According to HSE, the (111) surface plane of Sc₂Ir₆B [Fm3̄m] (18.4 Å film) has a work function of 5.25 eV.
According to GGA-PBEsol, a (001) film of Mn2Zn5 (about 10 Å thick ({11-23} on the underlying hexagonal axes), with Cr for the outermost Mn) has a work function of 3.99 eV.
According to LDA, the point defect Ga(Sn) in MgSnPAs [I2₁2₁2₁] (1 in 8) (remark: doubtful: it includes the strain energy of another functional's geometry) has a substitution energy of 0.36 eV.
At the N12 level, the point defect Rh(Co) in MnCo₂Al [Fm3̄m] (1 in 16) (remark: doubtful: it includes the strain energy of another functional's geometry) shows a substitution energy of -0.21 eV.
At the r²SCAN level, the neutral point defect V(Ge) in YCuMnGe₂ [I4̄m2] (25-atom cell, from the pure elements) shows a formation energy of 1.61 eV.
According to HISS+SOC, the neutral point defect Zrᵢ in Zr₆Al₂P [P6̄2m] (27-atom cell) has a density of states within about 0.4 eV of the Fermi level of 0.521 states/eV per atom.
At the GGA-PBEsol level, the (112̄0) surface plane of KNaPH [P3m1] (9.9 Å film) shows an ionization potential of 3.04 eV.
According to TM, the point defect Mn(Co) (site 1 of 3) in Ir₃Co₄Ag [P2/m] (1 in 16) has a density of states within about 0.4 eV of the Fermi level of 1.132 states/eV per atom, a spin polarisation near the Fermi level of -31.11 %, a net spin moment of the cell of 34.23 μB and a largest spin moment on one atom of 3.324 μB.
According to LDA, KReCl₆ [Fm3̄m] has a magnetic moment of 0.25 μB/atom.
According to HISS, a free-standing 2D crystal of InSb₃STe₅ [Cm] (1 layer) (remark: doubtful) has an ionization potential of 5.50 eV.
According to BEEF-vdW, the (010) surface plane of Hf₂N₂O [P2₁/m] (6.8 Å film) has an ionization potential of 4.56 eV.
According to GGA-PBEsol, HfNbSn [I4/mmm] has a formation energy of -0.35 eV/atom.
According to PBEsol+DMFT, a (101̄1)-oriented film of Fe₃SnGe (about 8 Å thick (on the ordered crystal's own axes), with Os for the outermost Fe) has a largest lasting moment of a d shell in the paramagnet of 1.535 μB, a largest instantaneous moment of a d shell of 2.201 μB and a mass enhancement of the quasiparticles of 3.207.
According to GGA-PBEsol, Al substituting for Ni (site 2 of 4) in Ni7Zn3 [C2/m] (7.14% Al) has a density of states within about 0.4 eV of the Fermi level of 1.003 states/eV per atom, a spin polarisation near the Fermi level of -7.05 %, a net spin moment of the cell of 0.826 μB and a largest spin moment on one atom of 0.109 μB.
At the r²SCANh level, Hf₂Pt₂AlSb [Fdd2] shows a theoretical widest gap near the Fermi level of 1.519 eV and a theoretical gap between filled and empty levels of 1.519 eV.
According to GGA-PBEsol, LaYSc₈Ni₁₀ [I4/mmm] has a density of states within about 0.4 eV of the Fermi level of 0.703 states/eV per atom and an energy of mixing from YSc4Ni5 and LaSc4Ni5 in the P4/mmm structure of 7.966 meV/atom.
According to r²SCAN, Hf₂Mo₃Cr [R3̄m] has a lattice constant a of 5.292 Å and a lattice constant c of 12.69 Å.
According to r²SCAN+D3(BJ)-ATM, the neutral point defect Naᵢ in Cs₂NaVI₆ [P3̄m1] (30-atom cell) has a spin polarisation near the Fermi level of 99.61 %, a net spin moment of the cell of 7 μB and a largest spin moment on one atom of 2.406 μB.
According to GGA-PBEsol, the point defect La(U) in cubic Laves phase UIr₂ (1 in 8) has a substitution energy of -0.33 eV.
At the r²SCAN level, a (010)-oriented film of Hf₄O (about 14 Å thick, with Zr for the outermost Hf) shows a theoretical band gap of 0.00 eV.
At the HSEsol level, the (100) surface plane of Sc₅Co [C2/m] (20.3 Å film) shows a density of states within about 0.2 eV of the Fermi level of 0.882 states/eV per atom.
According to HSE, the point defect As(Al) in beta-aluminum titanate [Cmcm] (1 in 12) has a substitution energy of 6.91 eV.
According to r²SCAN, the (101) surface plane of AuAg₂S₂ [I4/mmm] (7.2 Å film) has a surface energy of 0.43 J/m2.
According to r²SCAN, the neutral point defect Liᵢ in Pb₇S₂Se₂Te₃ [C2/m] (42-atom cell) has a largest shift of a host atom of 0.315 Å.